Computed values

According to PBEsol, a (001) film of Nb3WMo2 (about 14 Å thick ({110} on the underlying cubic axes), with Ta for the outermost Mo) has a work function of 4.7 eV. According to HSE12s, a freestanding sheet of SSnTe<sub>3</sub>Zr (remark: doubtful: this k-mesh is coarse for a metal) has a work function of 5.4 eV. According to HSE06, the Au<sub>5</sub>Sn<sub>4</sub> (001) surface (space group I4/m, No. 87) (8.1 Å thin film) has a work function of 4.5 eV. At the HSEsol level, the FeMnSi (10-10) surface (space group P-62m, No. 189) (5.5 Å thin film) shows a work function of 4.4 eV. According to rev-vdW-DF2, the GeMoRu (11-20) surface (space group P-6m2, No. 187) (8.4 Å thin film) has a work function of 4.8 eV. According to MS1, the (100) surface of SrScSn (space group P4/nmm) (4.8 Å film) has a work function of 2.7 eV. According to r2SCAN, the NTiZr (001) surface (space group C2/m, No. 12) (9.9 Å thin film) has a work function of 3.8 eV. At the HSE06 level, the PtRh<sub>2</sub>V (100) surface (space group Ama2, No. 40) (4.3 Å thin film) shows a work function of 5.2 eV. According to rev-vdW-DF2, the N<sub>4</sub>NbTiZr<sub>2</sub> (110) surface (space group P4mm, No. 99) (11.1 Å thin film) has a work function of 3.0 eV. According to HSE06, the B<sub>2</sub>CoMn (010) surface (space group Pmc2<sub>1</sub>, No. 26) (7.9 Å thin film) (remark: doubtful: the cells may be in different spin or electronic states, so their differences needn't come from the stated change) has a work function of 4.1 eV. At the PBEsol level, the plutonium oxychloride (100) surface (space group P4/nmm, No. 129) (3.9 Å thin film) (remark: doubtful) shows a work function of 4.1 eV. According to WC, the (100) surface of LaNiBN (space group P4/nmm) (5.6 Å film) has a work function of 2.6 eV. According to r2SCAN, the Co<sub>3</sub>IrNb<sub>2</sub> (10-10) surface (space group P6<sub>3</sub>/mmc, No. 194) (4.1 Å thin film) has a work function of 4.0 eV. At the PBEsol level, the (010) surface of Ca2LaIr (space group Pnma) (9.6 Å film) shows a work function of 2.6 eV. At the HSE06 level, the FeNb<sub>8</sub> (001) surface (space group Fmmm, No. 69) (13.6 Å thin film) shows a work function of 4.7 eV. At the BLYP level, the Al<sub>3</sub>Cu<sub>4</sub> (11-20) surface (space group R3m, No. 160) (6.8 Å thin film) shows a work function of 3.8 eV. At the PBEsol level, the (100) surface of Y2InSn2 (space group P4/mbm) (15.4 Å film) shows a work function of 3.4 eV. At the r2SCAN level, the (100) surface of TiIn3 (space group I4/mmm) (6.2 Å film) shows a work function of 4.3 eV. According to LDA, the C<sub>2</sub>Hf<sub>8</sub>N<sub>3</sub> (110) surface (space group C2/m, No. 12) (11.0 Å thin film) has a work function of 2.9 eV. At the LDA level, the In<sub>2</sub>IrSr (001) surface (space group Cmcm, No. 63) (12.1 Å thin film) shows a work function of 3.8 eV. At the r2SCAN-L level, the TaTi<sub>5</sub> (10-10) surface (space group P-62m, No. 189) (4.3 Å thin film) shows a work function of 3.3 eV. According to r2SCAN, the C<sub>4</sub>NbTa<sub>2</sub>W (110) surface (space group P4mm, No. 99) (4.4 Å thin film) has a work function of 3.5 eV. According to PBEsol, the alpha-copper(II) orthovanadate (001) surface (space group P-1, No. 2) (12.1 Å thin film) (remark: doubtful) has a work function of 6.5 eV. According to PBEsol, the (100) surface of BaAu2InBi (space group I-4m2) (9.4 Å film) has a work function of 3.7 eV. According to SCAN+rVV10, the (10-10) surface of DyAgSn (space group P63mc) (4.1 Å film) has a work function of 4.1 eV. According to PBEsol, the RuZn<sub>3</sub> (100) surface (space group I4/mmm, No. 139) (7.4 Å thin film) has a work function of 4.4 eV. According to GAM, the AlAsInSb (100) surface (space group Pmmn, No. 59) (12.5 Å thin film) has a work function of 3.9 eV. At the PBEsol level, a thin (111)-oriented layer of Al<sub>2</sub>CY<sub>6</sub> (~11 Å thick, indexed on the ordered crystal's axes, outermost Al replaced by In) shows a work function of 3.6 eV. At the rev-vdW-DF2 level, the (110) surface of La2PdAl2 (space group C2/m) (8.4 Å film) shows a work function of 3.4 eV. At the mBEEF level, the GaNSr (100) surface (space group P4/nmm, No. 129) (7.5 Å thin film) shows a work function of 2.4 eV. At the LDA level, the Au<sub>2</sub>NiSn<sub>4</sub> (110) surface (space group C2/m, No. 12) (7.7 Å thin film) shows a work function of 4.5 eV. According to SCAN+rVV10, the CrGaRuV (110) surface (space group F-43m, No. 216) (4.2 Å thin film) (remark: doubtful) has a work function of 4.9 eV.